Computed values

According to RPBE//rev-vdW-DF2, Ru(0001) with adsorbed Ru(CO)₃ (remark: the same calculation in rev-vdW-DF2 missed its lab check) has an E_form using solid Ru and CH₄, H₂O and H₂ gases as references of 4.94 eV.
At the rev-vdW-DF2 level, MoHCp(CO)2 adsorbed on Mo(110) (remark: this method missed its lab check; some starts fell apart, so it may be short-lived) shows an E_form using solid Mo and CH₄, H₂O and H₂ gases as references of 4.52 eV.
According to DFT-HSE06, H interstitial in amorphous In-Ga-O (In:Ga = 1:1) (mean over 5 sites with 2 In around the hydroxyl's O, Fermi level at the conduction band minimum, against ½H2) (remark: a learned potential made the glass; not checked against measurements) has a formation energy at charge +1 of -0.93 eV.
At the DD-PBE0 level, interstitial F in amorphous In-Ga oxide (In:Ga = 1:2) (at a site where it rests at charge -1 as a fluoride ion, with F bonded to Ga at 1.99 Å, In at 2.17 Å, In at 2.26 Å, Fermi level at the conduction band minimum, against ½F2) (remark: a learned potential made the glass; not checked against measurements; one site in one model) shows a formation energy at charge -1 of -3.46 eV.
According to HSE06 (relaxed in HSE06), H interstitial in amorphous In-Ga-O (In:Ga = 1:5) (mean over sites, EF = E_CBM, vs. ½H₂) (remark: a learned potential made the glass; not checked against measurements; some of its traps are shallow in r2SCAN, and may ionise in a larger cell) has a formation energy at charge -1 of 0.49 eV.
At the RPBE//rev-vdW-DF2 level, Ti(N(CH3)2)Cp adsorbed on Al-terminated Al3Ti(110) (remark: the same calculation in rev-vdW-DF2 missed its lab check) shows an E_form using solid Ti and CH₄, NH₃ and H₂ gases as references of 7.12 eV.
At the DFT-HSE06 level, an O vacancy near the interface of amorphous Al2O3 on amorphous InGa3Zn2O8 (3.0 Å into the amorphous Al2O3 from interface 1, at a site bonded to 3 Al, Fermi level at the VBM of amorphous InGa3Zn2O8, against O2 molecules) (remark: one site in one model; a nearby site is lower; a lower state of another sort isn't counted; a lower structure may be missing; not checked against measurements) shows a formation energy of the defect with charge q = +2 of -0.03 eV.
At the DD-PBE0 level, substitutional Cl at the O site in a-InGaZnO with In:Ga:Zn = 1:3:6 (replacing O that had bonds to Ga (1.85 Å), Zn (1.96 and 2.05 Å) and In (2.63 Å), n-type limit (EF at CBM), ½Cl₂ and ½O₂ reservoirs) (remark: a learned potential made the glass; not checked against measurements; one site in one model) shows a formation energy at charge +1 of 2.31 eV and a formation energy at charge -1 of 2.83 eV.
At the DFT-r2SCAN level, oxygen interstitial (O_i) in a-In-Ga-Zn-O with In:Ga:Zn = 1:2:1 (at a site where it rests at charge 0 as a peroxide ion, with O bonded to Ga at 1.91 Å, Zn at 1.94 Å, and O bonded to Ga at 1.87 Å, Fermi level at the conduction band minimum, against ½O2) (remark: a learned potential made the glass; not checked against measurements, and a related check on crystals missed; one site in one model) shows a formation energy at charge 0 of 0.84 eV and a formation energy at charge -2 of -1.10 eV.
According to optB88-vdW//rev-vdW-DF2, NH adsorbed on Mo/Si-terminated tetragonal MoSi2(110) (remark: the same calculation in rev-vdW-DF2 missed its lab check) has a ΔE_form (ref. NH₃(g) and H₂(g)) of -0.93 eV.
At the DFT-HSE06 level, self-trapped holes (a peroxide at charge +2) in amorphous InGaZnO4 (on atoms within a few Å of an O site at the top of the valence band, originally bonded to Zn at 1.95 Å, Ga at 1.95 Å, Zn at 2.00 Å, In at 2.17 Å, Fermi level at the conduction band minimum, against the perfect film) (remark: a learned potential made the glass; not checked against measurements, and a related check on crystals missed; one site in one model) shows a formation energy at charge +2 of 3.70 eV.
According to DFT-r2SCAN, nitrogen vacancy (V_N) in the vicinity of the Si₄O₅N₂/Si(001) interface (3.7 Å inside amorphous Si₄O₅N₂ from interface 2, site with 3 bonds to Si, EF set at EV of Si, exchange with N₂ molecules) (remark: one site in one model; not checked against measurements) has a formation energy of the defect with charge q = 0 of 5.11 eV and a formation energy of the defect with charge q = -1 of 5.77 eV.
At the optB88-vdW//rev-vdW-DF2 level, Ta(HI)NI₂ adsorbed on the N-terminated (101̄1) surface of ε-TaN (remark: the same calculation in rev-vdW-DF2 missed its lab check; some starts fell apart, so it may be short-lived) shows an E_form using solid Ta and HI, NH₃ and H₂ gases as references of -6.40 eV.
According to HSE06 (relaxed in HSE06), substitutional F at the O site in a-InGaZnO with In:Ga:Zn = 2:1:2 (O site, d(O–Zn) = 1.93, 1.93 Å and d(O–In) = 2.16, 2.22 Å in the defect-free cell, EF = E_CBM, chemical potentials from ½F₂ and ½O₂) (remark: a learned potential made the glass; not checked against measurements; one site in one model; includes a lasting rearrangement of the glass) has a formation energy at charge -1 of 1.07 eV.
At the rev-vdW-DF2 level, SiHF adsorbed on the (010) surface of NiSi with mixed Ni/Si termination (lattice parameters b < a < c) (remark: this method missed its lab check) shows a ΔEf (vs. HF(g), SiH₄(g), H₂(g)) of -2.24 eV.
At the DFT-r2SCAN level, H interstitial near the GeO₂–Ge(001) interface (3.7 Å into the amorphous GeO2 from interface 1, bonded to 1 O at charge +1, bonded to 1 O at charge -1, Fermi level at the VBM of Ge, against H2 molecules) (remark: one site in one model; the H stays a proton, with its electrons on the stack's own atoms; not checked against measurements) shows a formation energy of the defect with charge q = 0 of 0.68 eV and a formation energy of the defect with charge q = -1 of 1.18 eV.
According to DD-PBE0, O interstitial in amorphous Ga-Zn-O (Ga:Zn = 5:1) (peroxo site, q = 0 geometry: d(O–Ga) = 1.88 Å, d(O–Zn) = 2.33 Å, d(O′–Ga) = 1.96 Å, d(O′–Zn) = 2.05 Å, EF = EC, vs. ½O₂) (remark: a learned potential made the glass; not checked against measurements, and a related check on crystals missed; one site in one model) has a formation energy at charge 0 of 1.45 eV and a formation energy at charge -2 of -2.33 eV.
According to r2SCAN+rVV10//rev-vdW-DF2, Co(0001) with adsorbed CH₃NC(CH₃)NCH (remark: the same calculation in rev-vdW-DF2 missed its lab check) has a ΔEf (vs. CH₄(g), NH₃(g), H₂(g)) of 4.67 eV.
At the rev-vdW-DF2 level, atomic H coadsorbed with 23.6 preadsorbed B atoms per nm² on Ir(111) (surface cell area 1.61 nm²) (remark: this method missed its lab check on clean surfaces; the search may have missed a lower arrangement of the layer) shows a reaction energy of formation from gaseous H₂ of -0.76 eV.
According to optB88-vdW//rev-vdW-DF2, Ti(NH)Br₂ adsorbed on TiN(100) exposing both N and Ti atoms (remark: the same calculation in rev-vdW-DF2 missed its lab check) has an E_form using solid Ti and HBr, NH₃ and H₂ gases as references of -5.54 eV.
At the HSE06 (relaxed in HSE06) level, fluorine interstitial (F_i) in a-In-Ga-Zn-O with In:Ga:Zn = 2:1:3 (mean over sites, EF = E_CBM, vs. ½F₂) (remark: a learned potential made the glass; not checked against measurements) shows a formation energy at charge -1 of -2.97 eV.
At the RPBE//rev-vdW-DF2 level, Rh(111) with adsorbed CHCHCHCHCHCH (remark: the same calculation in rev-vdW-DF2 missed its lab check) shows a ΔE_form (ref. CH₄(g) and H₂(g)) of 7.24 eV.
At the r2SCAN+rVV10//rev-vdW-DF2 level, BC on Si-terminated Mo₃Si(110) (remark: the same calculation in rev-vdW-DF2 missed its lab check) shows a ΔEf (vs. BH₃(g), CH₄(g), H₂(g)) of 0.89 eV.
According to DFT-r2SCAN, interstitial-type H defect near the boundary of non-crystalline Al₂O₃ on non-crystalline InGaZn₄O₇ (depth of 1.2 Å in amorphous InGaZn₄O₇ from interface 1, 1 O neighbor(s) in charge state +1, 1 In neighbor(s) in charge state -1, EF = E_VBM of a-InGaZn₄O₇, referenced to molecular H₂) (remark: one site in one model; its depth differs with its charge; not checked against measurements) has a formation energy of the defect with charge q = +1 of -1.71 eV.
According to DD-PBE0, the Cl_O defect in a-In-Zn-O (In/Zn = 1/5) (O site originally coordinated by three Zn (1.96, 1.98, 2.00 Å) and one In (2.23 Å), EF at the CBM, referenced to ½Cl₂ and ½O₂) (remark: a learned potential made the glass; not checked against measurements; one site in one model; includes a lasting rearrangement of the glass) has a formation energy at charge -1 of 4.33 eV.
According to r2SCAN+rVV10//rev-vdW-DF2, SiI₃/RuSi(110) (CsCl-type, Ru/Si-terminated) (remark: the same calculation in rev-vdW-DF2 missed its lab check) has a ΔEf (vs. HI(g), SiH₄(g), H₂(g)) of -4.59 eV.
At the rev-vdW-DF2 level, CH2C adsorbed on Al-terminated Al3Ta(110) (remark: this method missed its lab check) shows a ΔE_form (ref. CH₄(g) and H₂(g)) of 2.52 eV.
At the DD-PBE0 level, an intact N₂ molecule in the interstitial space of amorphous In–Ga–Zn oxide (In/Ga/Zn = 3/1/1) (relative to N₂ gas with EF at the conduction band minimum, for a void-adjacent site whose q = 0 configuration is molecular N₂ with neither N metal-bound) (remark: a learned potential made the glass; not checked against measurements; without dispersion; one site in one model) shows a formation energy at charge 0 of 1.07 eV.
At the RPBE//rev-vdW-DF2 level, MoNF adsorbed on Mo/N-terminated β-Mo2N(001) (remark: the same calculation in rev-vdW-DF2 missed its lab check) shows an E_form using solid Mo and HF, NH₃ and H₂ gases as references of -0.25 eV.
At the rev-vdW-DF2 level, Al(C₂H₅)Cl on Al-terminated RuAl(100) (remark: this method missed its lab check) shows an E_form using solid Al and CH₄, HCl and H₂ gases as references of -0.59 eV.
At the RPBE//rev-vdW-DF2 level, Ti(CH3NCH2)(N(CH3)2) adsorbed on Al-terminated γ-TiAl(110) (remark: the same calculation in rev-vdW-DF2 missed its lab check) shows an E_form using solid Ti and CH₄, NH₃ and H₂ gases as references of 3.32 eV.
According to DFT-r2SCAN, V_O near the interfaces of a HfO₂/SiO₂ bilayer on Si(001) (3.5 Å into the amorphous HfO2 from interface 2, the first interface of SiO2 with HfO2, at a site bonded to 3 Hf, Fermi level at the VBM of Si, against O2 molecules) (remark: one site in one model; not checked against measurements) has a formation energy of the defect with charge q = 0 of 6.74 eV.